Computed values

When the reaction O-Co(MeCp)* + H2O → O-Co(OH)* + MeCpH (co-reactant's ligand exchange; following O-H* + Co(MeCp)2 → O-Co(MeCp)* + MeCpH; the grafted Co is bonded to one O and one OH of the surface) on SiO2(101) surface (α-cristobalite) bearing 4.9 OH/nm² as single silanols (cell cross-section 1.63 nm² parallel to the surface) is calculated with transition-state theory on HSE06-D3(BJ)//r²SCAN+rVV10 (remark: r2SCAN+rVV10 missed its lab check on barriers; a higher saddle may lie on the way; a spin crossing wasn't calculated; the products lie above the transition state; the reference surface relaxed to a lower form), the log10 of the rate constant in s⁻¹ from the adsorbed state at 300 °C is 6.8 and the log10 of the rate constant in s⁻¹ from the adsorbed state at 400 °C is 7.7.